{"compound": "Ho₂Be₂SiO₇", "space_group": "P4̄2₁m, no. 113", "method": "r²SCAN", "mass per unit volume [g/cc]": 6.52, "energy relative to the most stable decomposition products [meV/atom]": -17}
{"compound": "V₁₂CrSi₃", "space_group": "Pmmm, no. 47", "method": "r2SCAN, with independent particles", "Im(ñ) of the film at 193 nm": 2.32, "film n at 193 nm": 1.39, "thickness for OD 3 at 193 nm [nm]": 47}
{"compound": "MgHg₄Te₅", "space_group": "I4̄m2, no. 119", "method": "Boltzmann equation in the hybrid HSE06", "remark": "k-mesh untested", "HSE06 Boltzmann-transport lattice thermal conductivity anisotropy (highest/lowest direction) at 300 K": 1.31, "HSE06-BTE phonon thermal conductivity at 300 K, minimised over all directions [W/m·K]": 0.87, "average κL at 300 K (HSE06, BTE) [W/m·K]": 1.05}
{"compound": "CuNiSbS₃", "space_group": "P2₁2₁2₁, no. 19", "method": "r2SCAN+rVV10", "E_f [eV per atom]": -0.40}